Simulation summary

Compound	Symmetry	Case	Functional	Remark	DOS within ~0.4 eV of E$_{F}$ [states/eV per atom]
HfTaNb$_{6}$	Amm2	-	r2SCAN meta-GGA	-	1.330
Ca$_{2}$IrPd$_{3}$Sn$_{4}$	P$\bar{4}$m2	magnesium-on-calcium substitution, 1 out of 8	DFT (PBEsol)	-	0.442
ZrTa$_{2}$AlC$_{2}$	P6$_{3}$/mmc	neutral carbon vacancy, 48-atom simulation cell	DFT (PBEsol)	doubtful: the average over energy may be far from the value at the Fermi level itself, and can even change the other way	0.295
B6N3P2As	P3m1	neutral N-on-P antisite (site 2 of 2), 48-atom cell	DFT-LDA	-	0.041
CrSi2-type NbGe$_{2}$	-	titanium-on-niobium substitution, 1 out of 9	r2SCAN meta-GGA	-	0.330
Nb$_{6}$SnPb	Pm$\bar{3}$	-	r²SCAN+rVV10	-	1.102
A15 Nb$_{3}$Au	-	-	OFR2	-	1.182
In2PSb	P-1	Te substituting for P (6-fold site), 1 in 9	HSEsol	-	0.260